Computed values

amorphous indium gallium oxide with an atomic In:Ga ratio of 1:5, O atom (bonded to 3 Ga; 2.42 Å from the defect) at an O vacancy holding one H (charge +1; as H on metal; the missing O was bonded to 4 Ga; nearest metals Ga at 1.9 Å, Ga at 2.1 Å, Ga at 2.5 Å, Ga at 2.7 Å and Ga at 3.0 Å) / LAK on r2SCAN geometries (remark: such values missed their lab check; a learned potential made the glass; the structure isn't a minimum in HSE06; includes a lasting rearrangement of the glass) / quadrupole coupling C_Q of ¹⁷O: 4.75 MHz
reaction Al(C2H5)(Cp)* → Al(C2H5)* + (Cp)* on Al-terminated Ni2Al3(10-11) / harmonic transition-state theory on rev-vdW-DF2 (remark: this method missed its lab check on barriers; an adsorbate's ring lies on the surface, and has nearly left its metal; the saddle has no imaginary mode on a rigid slab) / log10 of the forward rate constant in s⁻¹ (200 °C): 12.4 / log10 of the forward rate constant in s⁻¹ (300 °C): 12.4 / log10 of the forward rate constant in s⁻¹ (400 °C): 12.5
alpha-quartz SiO2 in P3221, Re on Si's site, charge 0, spin 1/2, about C2 symmetry / r2SCAN on HSE06 geometries / net spin on all the O atoms: 0.25 electrons / net spin on all the Re atoms: 0.72 electrons / net spin on all the Si atoms: 0.02 electrons
zircon-type HfSiO4, V_O-F_O associate, charge 0, spin 1/2, about Cs symmetry, nucleus: Si with 2 O at 1.69 Å, with the most spin / DD-PBE0 on HSE06 geometries (remark: this charge is never the stable one) / net spin on the atom (in its Voronoi cell): 0.414 electrons
gaseous SiCl3(hmds)⁺, doublet, cation of: (bis(trimethylsilyl)amino)trichlorosilane / ωB97X-D3(BJ) / Hirshfeld spin population on the bis(trimethylsilyl)amido ligand: 0.91
bare (100)-oriented TiN surface, ordered monolayer of the thiol C11H25NS (R-SH → RS* + ½ H2, R = 11-aminoundecyl), Γ = 3.2 molecules nm⁻², 2/cell / rev-vdW-DF2 (remark: not checked against measurements) / reaction energy per molecule (from the uncoated surface and the gas, negative if favourable): -2.13 eV / reaction energy per area (from the uncoated surface and the gas, negative if favourable): -6.8 eV/nm² / work function of the uncoated surface: 3.18 eV
amorphous indium zinc oxide with an atomic In:Zn ratio of 2:1, O atom (bonded to 3 In at 2.06 to 2.13 Å), quenched structure 3, no defects / r²SCAN (remark: such values missed their lab check; a learned potential made the glass) / quadrupole coupling C_Q of ¹⁷O: 5.54 MHz / field-gradient asymmetry η: 0.30
corundum (Al2O3), La_Al center, ground-state structure at each charge state q / HSEsol (remark: the supercell may bias an open shell's anisotropy; not checked against measurements) / lowest principal value of the elastic dipole (positive if it expands the crystal) (charge +1, Fermi level at the valence band top): 27.1 eV / middle principal value of the elastic dipole (positive if it expands the crystal) (charge +1, Fermi level at the valence band top): 28.5 eV / highest principal value of the elastic dipole (positive if it expands the crystal) (charge +1, Fermi level at the valence band top): 33.4 eV
overlayer of O adatoms on the Al/Cu-terminated θ-phase CuAl2(101) surface, surface cell area 1.41 nm² / optB88-vdW//rev-vdW-DF2 (remark: not checked against measurements; the surface itself rearranges; at best metastable in rev-vdW-DF2; may be far too high, as forms that rebuild the surface were set aside; the thin slab's top layer has slid) / mean formation energy per adsorbate (14.9 per nm², against O2(g)): -4.44 eV
rearranged form of amorphous Si3N4 with NH2 and NH, one impact of a neutral 25 eV Ne atom, incident along the normal, aimed at a point 0.1 Å from the highest Si atom, on a line that passes 0.60 Å from H 0.7 Å above the top and 0.66 Å from N at the top, slab at 0 K, depths below the host's highest atom, negative above it / r2SCAN molecular dynamics (remark: one trajectory, not a mean; a learned potential made the glass) / gain in potential energy (at 27.4 fs): 3.90 eV / gain in potential energy (at 36.4 fs): 10.70 eV / gain in potential energy (at 48.4 fs): 14.35 eV / gain in potential energy (at 59.7 fs): 12.77 eV / gain in potential energy (at 70.5 fs): 14.81 eV / gain in potential energy (at 80.2 fs): 13.29 eV
zinc-blende GaP in F-43m, Ir_Ga center, total magnetic moment 0 μB for q = 0 and 1 μB for q = -1, metastable configuration at q = -1 / HSE06 (remark: the spin is unsure; such values missed their lab check) / relaxation energy (charge 0, from the geometry of charge -1): 0.16 eV / Huang Rhys factor (charge 0, from the geometry of charge -1): 7.9 / effective phonon energy (charge 0, along the 0/-1 configuration coordinate): 19 meV / relaxation energy (charge -1, from the geometry of charge 0): 0.16 eV / Huang Rhys factor (charge -1, from the geometry of charge 0): 7.6 / effective phonon energy (charge -1, along the 0/-1 configuration coordinate): 19 meV
Si2H6* dissociating to SiH3SiH2* + H* on Co/Si-terminated CoSi(100) at 2.6 acac/nm², 1.56 nm² cell, acac: acetylacetonate / harmonic transition-state theory on RPBE//rev-vdW-DF2 / log10 of the backward rate constant in s⁻¹ (300 °C, per site at unit coverages): 8.8 / log10 of the reaction probability per collision from the gas (300 °C, if the layer doesn't block it): -7.9
monoclinic HfO2, H_i-W_Hf associate, charge 0, spin 1/2, about C1 symmetry, nucleus: O with 2 Hf at 2.04 to 2.14 Å, 1 W at 2.06 Å and 1 H at 2.07 Å, 2.06 Å from the atom with the most spin / HSE06 / isotropic ¹⁷O hyperfine coupling a: 2.51 MHz / axial ¹⁷O hyperfine coupling b (A∥ = a + 2b): -5.60 MHz / quadrupole coupling eQVzz/h of ¹⁷O: -3.63 MHz / field-gradient asymmetry η: 0.48 / net spin on the atom (in its Voronoi cell): 0.037 electrons / net p spin on the atom (in its PAW sphere): 0.012 electrons
surface reaction CH2C(O)O_ads → CHC(O)O_ads + H_ads on single-crystal Ir(100) / harmonic transition-state theory on r2SCAN+rVV10//rev-vdW-DF2 (remark: the same calculation in rev-vdW-DF2 missed its lab check on barriers) / log10 of the forward rate constant in s⁻¹ (200 °C): 8.7 / log10 of the forward rate constant in s⁻¹ (300 °C): 9.6 / log10 of the forward rate constant in s⁻¹ (400 °C): 10.2 / log10 of the backward rate constant in s⁻¹ (300 °C, per site at unit coverages): 5.9
amorphous oxide with a metal composition of In:Ga:Zn = 5:1:3, Zn atom (bonded to 5 O at 1.99 to 2.19 Å), quenched structure 6, no defects / r²SCAN (remark: such values missed their lab check; a learned potential made the glass) / quadrupole coupling C_Q of ⁶⁷Zn: 16.5 MHz / field-gradient asymmetry η: 0.81
AlH3I* → AlH3* + I* on the Al-terminated D0₂₃ ZrAl3(110) surface / rev-vdW-DF2 (remark: this method missed its lab check) / activation barrier from the adsorbed reactant: 0.06 eV
lone Ni adatom on stepped Cu(111) at the B step (triangular microfacet) / transition-state theory on RPBE with r2SCAN+rVV10's prefactor (remark: the same calculation in r2SCAN+rVV10 missed its lab check on barriers; only a scale, as the barrier is under 3 kT) / rate per path of hopping on the terrace (25 °C): 4.1e+11 s⁻¹ / rate per path of hopping on the terrace (100 °C): 5.7e+11 s⁻¹ / rate per path of hopping on the terrace (250 °C): 8.3e+11 s⁻¹ / rate per path of hopping on the terrace (400 °C): 1e+12 s⁻¹
AlAs4In3 in P-43m, No. 215, erbium substituting for indium, alloy with ordered site occupancies / r2SCAN+rVV10 / Bader charge of the Er atom (defect charge 0): 1.72 e
polar Pca2₁ phase of Hf0.5Zr0.5O2 with 6.25 cat.% Sr and compensating vacancies on 3.12% of O sites, uniform switching with polar-spacer interchange, (111) film, ε_biax = 0%, one quasirandom Hf15Zr15Sr2O62 cell / HSE06 on r2SCAN+rVV10 geometries (remark: not checked against measurements) / switching barrier: 53.3 meV per formula unit
ferroelectric SrBi2Ta2O9, F_i center / r²SCAN (remark: the spin is unsure; a lower state may be missing) / unpaired electrons (charge -1): 0.0
adsorbate-free Ag(111) surface, ordered monolayer of the sulfonic acid C8H18O3S (R-SO3H → RSO3* + ½ H2, R = octyl), Γ = 3.97 molecules nm⁻², 2/cell / rev-vdW-DF2 (remark: this kind of calculation missed its lab check; such tilts were far too large) / mean tilt of the tails from the surface normal: 45 degrees
hydroxylated bixbyite In2O3(111), with 3.4 bridging OH per nm², reaction O-SnI3* + H2O → O-SnI2(OH)* + HI (co-reactant's ligand exchange; following O-H* + SnI4 → O-SnI3* + HI; the grafted Sn is bonded to one O and one OH of the surface), 1.78 nm² cell / RPBE//r2SCAN+rVV10 (remark: not checked against measurements) / adsorption energy before reaction (negative if bound): -0.43 eV / reaction energy (from the separated reactants to the separated products): 0.70 eV / reaction energy (from the separated reactants to the adsorbed products, before desorption): 0.77 eV / desorption energy of the gaseous product: -0.07 eV
the aqueous cleavage of the Ge-O bond of Ge(OH)3-OSiH3 (a cluster model of SiGe's oxide) by OH⁻, 4 further explicit waters, etchant at 1 mol/L, associative path / ωB97M-V/SMD//B3LYP-D4 (remark: this method missed its lab check) / Gibbs energy of the reactant complex relative to the separated reactants (25 °C): -10.0 kJ/mol / Gibbs energy of the first transition state relative to the separated reactants (Ge-O forms, 25 °C): 13.7 kJ/mol / Gibbs energy of the first intermediate relative to the separated reactants (adduct, 25 °C): 8.8 kJ/mol / Gibbs energy of the second intermediate relative to the separated reactants (adduct, 25 °C): -29.0 kJ/mol / Gibbs energy of the third transition state relative to the separated reactants (Ge-O breaks, 25 °C): -0.3 kJ/mol / Gibbs energy of the product complex relative to the separated reactants (25 °C): -20.3 kJ/mol
Ru-Al compound Ru2Al3 in I4/mmm, freestanding 2.86 nm thick membrane with (001) surface orientation, made, 20 atomic layers thick, terminated on each side by Al 1.26 Å above the next Ru plane before relaxation, current in the [010] direction at 300 K / PBEsol on rescaled r2SCAN geometries (remark: not checked against measurements) / ballistic conductance per width (Fermi level shifted by -0.2 eV): 21.5 G₀/nm / ballistic conductance per width (Fermi level shifted by -0.1 eV): 19.5 G₀/nm / ballistic conductance per width (Fermi level shifted by +0.1 eV): 17.0 G₀/nm / ballistic conductance per width (Fermi level shifted by +0.2 eV): 16.0 G₀/nm
gas-phase dissociative electron attachment e⁻ + MoO2H(iPr-amd) → MoO2H⁻ + iPr-amd, iPr-amd: N,N'-diisopropylacetamidinato / B2GP-PLYP-D3(BJ)//ωB97X-D3(BJ) (remark: not checked against measurements) / thermochemical threshold energy at 0 K: 2.93 eV
gas-phase abstraction Cu(P(CH3)3)(acac) + NH2 → Cu(P(CH2)(CH3)2)(acac) + NH3, acac: acetylacetonate / ωB97M-V//ωB97X-D3(BJ) / Eckart tunneling factor at the highest transition state (100 °C): 1 / Eckart tunneling factor at the highest transition state (200 °C): 1 / Eckart tunneling factor at the highest transition state (300 °C): 1 / Eckart tunneling factor at the highest transition state (400 °C): 1
ScAl in Pm-3m, In migration by the vacancy mechanism, on Al's site, paired with a vacancy of Al / PBEsol on r2SCAN geometries (remark: not checked against measurements; an upper bound; activation energies built on it missed their lab check) / migration barrier (in all three dimensions): 2.57 eV / top of the highest hop in which the guest moves (above the lowest guest-vacancy pair): 2.48 eV
Al in Fm-3m, silver atoms randomly occupying aluminum lattice sites, 5.8 defects per 100 lattice sites, static lattice, directionally averaged / r2SCAN + Kubo-Greenwood on PBEsol geometries / residual resistivity: 5.4 μΩ cm / residual resistivity per defect concentration: 0.94 μΩ cm per % of sites
surface reaction CH3CH2OH(ad) → CH3CHOH(ad) + H(ad) on ethylbenzene-modified Mo(110) (1.7 molecules nm⁻²), 1.75 nm² cell, PhEt: ethylbenzene / optB88-vdW//rev-vdW-DF2 (remark: the same calculation in rev-vdW-DF2 missed its lab check on clean surfaces' barriers; the search may have missed a lower arrangement of the layer) / activation barrier from the adsorbed reactant: 0.76 eV / reverse activation barrier from the separately adsorbed products: 1.10 eV
Au in Fm-3m, decohesion at a (111) layer of nickel atoms substituting for gold, Γ_Ni = 3.39 nm⁻² (1 per 4 primitive 2D cells), cell charge q = 0, cleavage between atomic planes spaced by 2.38 Å, pre-cleavage state with Ni in the host / r²SCAN / Bader charge of Ni: 0.36 e / shortest Ni-Au distance: 2.803 Å / expansion normal to the sheet: -0.18 Å
gas-phase ligand exchange Co(EtCp)2 + AlH3 → CoH(EtCp) + AlH2(EtCp) / ωB97X-D3(BJ) / transition-state entropy at 298 K and 1 bar (relative to the separated reactants, quartet path, step 1 of 2): -139.4 J/(mol K) / zero-point contribution to the transition-state enthalpy (relative to the separated reactants, quartet path, step 1 of 2): 6.0 kJ/mol
bare CaO(100), reaction Ca(tfac)* + Htfac(g) → Ca(tfac)2* + H* (on O) (tfac = trifluoroacetylacetonate) at a top Ca atom (originally bonded to 5 O), 1.37 nm² cell / rev-vdW-DF2//r2SCAN+rVV10 (remark: not checked against measurements) / reaction energy of the ligand's uptake: -2.21 eV